| compound | space group | case | theory | calculated band gap [eV] | experiment |
|---|---|---|---|---|---|
| ordered Cs0.5RbNa1.5As | R-3m | - | vdW-DF3-opt2 | 0.19 | - |
| ordered Mg0.5Zn0.5O | Cmmm | (001) in-plane biaxial strain of +1.5%, no out-of-plane cell relaxation | r2SCAN0 | 4.72 | Mg0.5Zn0.5O (alloy): band gap 4.5 eV (film) |
| MgY2Ni2 | Immm | at 1.5 GPa | GGA-PBEsol | 0.00 | - |
| Nb2PdS4SeTe | Cm | - | HSE06+D3(BJ) | 0.00 | - |